DFT-LDA gives YGaN$_2$ (I$\bar{4}$2d) a m$_h$* (harmonic average over directions) of 1.012 m0.
LAK gives B$_6$O (R$\bar{3}$m) (biaxially strained by -3% in the (0001) plane, cell otherwise fixed) (remark: doubtful) a m$_h$* (harmonic average over directions) of 0.558 m0.
DFT-LDA predicts that diamond (C) has a m$_h$* (harmonic average over directions) of 0.344 m0. When it is measured, the hole mass is 1.1 m_e (diamond, single crystal, effective mass from Hall data, natural p-type, Hall measurements).
DFT-LDA gives BeSO4 (I-4) (-1.2% biaxial strain in the (001) plane) a m$_h$* (harmonic average over directions) of 3.579 m0, a strain energy per atom of 0.837 meV/atom and a mean in-plane stress σ$_∥$ (positive = tensile) of -0.536 GPa.
GLLB-SC gives CaF$_2$ (Fm$\bar{3}$m) (at a pressure of 20 GPa) a m$_h$* (harmonic average over directions) of 2.108 m0.
AM05 gives half-Heusler TiNiGe (F-43m) (at 6 GPa) a m$_h$* (harmonic average over directions) of 0.881 m0.
PBE+D3(BJ) predicts that WSeTe (R3m) has a m$_h$* (harmonic average over directions) of 0.959 m0.
DFT-LDA predicts that calcite CaCO$_3$ (R$\bar{3}$c) ([0001] axis strained uniaxially by +3%) has a m$_h$* (harmonic average over directions) of 2.310 m0.
rSCAN predicts that ZnGeN$_2$ (R$\bar{3}$m) has a m$_h$* (harmonic average over directions) of 0.627 m0.
GGA-PBEsol gives Cu$_3$AlRh$_2$O$_6$ (C2/m) (remark: doubtful) a m$_h$* (harmonic average over directions) of 2.262 m0.
GGA-PBE gives AlBP$_2$ (P3m1) a m$_h$* (harmonic average over directions) of 0.410 m0.
non-SCC DFTB (tight binding) predicts that c-BN (biaxially strained by +2% in the (111) plane, cell otherwise fixed) has a m$_h$* (harmonic average over directions) of 0.634 m0, a strain energy per atom of 10.81 meV/atom and a mean in-plane stress σ$_∥$ (positive = tensile) of 12.88 GPa.